Crystal & Space group & Case & Functional & Remark & Result \\
\hline
Cd1 Na1 Pb1 Sb1 & F4̄3m, cubic & - & DFT-r2SCAN & - & average volume per atom 28.4 Å^3/atom \\
Ge1 Ir1 Pt1 Si1 & Pm, monoclinic & - & SevenNet-0 (machine-learned potential) & - & incompressibility 140 GPa \\
RbNaPb2Sb2 & P3m1 & - & sX-LDA & - & calculated lowest direct band-gap energy E_dir 0.608 eV \\
C₈H₁₆N₂O₈S₂ & P1̄, triclinic & at 4 GPa & DD-RSH-CAM & - & calculated energy gap 6.39 eV \\
Ag1 In1 S2 & P3m1, trigonal & at the lattice parameters of AgInSe₂ & WC & - & mean carrier speed at the Fermi energy 2.757 10⁵ m/s \\
kaliochalcite (KH₃Cu₂S₂O₁₀) & - & - & DFT-PBEsol & - & average volume per atom 10.5 Å^3/atom \\
As1 Ga1 N1 Sb1 & Pmm2, orthorhombic & - & DFT-PBEsol & - & ΔEf 0.19 eV/atom \\
La2Ni4Sb2CN & C2/m & -0.75% uniaxial strain along [010] & DFT-PBEsol & - & DOS near EF (about ±0.2 eV) 0.742 states/eV per atom; total energy per atom referenced to zero strain 0.276 meV per atom; axial stress under uniaxial loading (tensile positive) -0.771 GPa \\
Al1 Co1 Ge1 & Imma, orthorhombic & - & DFT-r2SCAN & - & ΔEf -0.20 eV/atom \\
LiPt2 & Fd-3m & - & HSE03 & - & calculated energy gap 0.00 eV \\
Br1 Po1 Sb1 & P3m1, trigonal & - & rev-vdW-DF2 & doubtful: the gap is so narrow that the bands may be inverted & hole conductivity effective mass (directional harmonic mean) 0.130 mₑ \\
ordered BaZr₀.₅Hf₀.₅O₃ & P4/mmm, tetragonal & - & DFT-PBEsol & - & average volume per atom 14.4 Å^3/atom \\